Calculated properties

cubic lithium bromide (100) deposited on loellingite iron diarsenide (010), coincidence cell 2 was studied in r2SCAN+rVV10 with HSE06 band edges, where its valence offset (film less substrate) equals -1.71 eV and its conduction offset (film less substrate) equals 3.10 eV.

Within r2SCAN+rVV10 with HSE06 band edges, cubic sodium chloride (100) deposited on cubic lithium chloride (100) is found to have a valence offset (film less substrate) of 0.350 eV and a conduction offset (film less substrate) of -0.858 eV.

Within r2SCAN+rVV10 with HSE06 band edges, Fm-3m Li2S(111) on F-43m CdS(111)A, fit 2 is found to have a valence offset (film less substrate) of -0.835 eV and a conduction offset (film less substrate) of 1.38 eV.

Within r2SCAN+rVV10 with HSE06 band edges, cubic copper(I) iodide (110) deposited on chalcopyrite copper aluminum ditelluride (110) is found to have a valence offset (film less substrate) of -0.379 eV and a conduction offset (film less substrate) of 0.0655 eV.

rock-salt potassium fluoride (100) deposited on tetragonal calcium peroxide (001) was studied in r2SCAN+rVV10 with HSE06 band edges, where its valence offset (film less substrate) equals -1.66 eV and its conduction offset (film less substrate) equals 1.63 eV.

Within r2SCAN+rVV10 with HSE06 band edges, P-4m2 AlInAs2(100) [zincblende (110)] on Fm-3m ZrO2(110) is found to have a valence offset (film less substrate) of 3.56 eV and a conduction offset (film less substrate) of -0.0404 eV.

cubic silicon (110) deposited on orthorhombic bismuth metasilicate (100), coincidence cell 4 was studied in r2SCAN+rVV10 with HSE06 band edges, where its valence offset (film less substrate) equals 2.21 eV and its conduction offset (film less substrate) equals -0.410 eV.

Within r2SCAN+rVV10 with HSE06 band edges, P-3m1 SnS2(0001) on R-3 SbI3(0001) is found to have a valence offset (film less substrate) of -1.08 eV and a conduction offset (film less substrate) of -0.983 eV.

cubic argon (111) deposited on anti-Ruddlesden-Popper Ca4P2O (001) was studied in r2SCAN+rVV10 with HSE06 band edges, where its valence offset (film less substrate) equals -7.29 eV and its conduction offset (film less substrate) equals 1.08 eV.

Within r2SCAN+rVV10 with HSE06 band edges, P63mc BeO(10-10) on R-3m KErS2(10-14) (remark: 4f levels left out) is found to have a valence offset (film less substrate) of -2.32 eV and a conduction offset (film less substrate) of 4.07 eV.

tetragonal thulium oxyiodide (001) deposited on cubic zinc aluminate (100) was studied in r2SCAN+rVV10 with HSE06 band edges (remark: 4f levels left out), where its valence offset (film less substrate) equals 2.09 eV and its conduction offset (film less substrate) equals 0.0591 eV.

Within r2SCAN+rVV10 with HSE06 band edges, cubic potassium magnesium fluoride (100) deposited on tetragonal bismuth oxychloride (001) is found to have a valence offset (film less substrate) of -0.629 eV and a conduction offset (film less substrate) of 5.81 eV.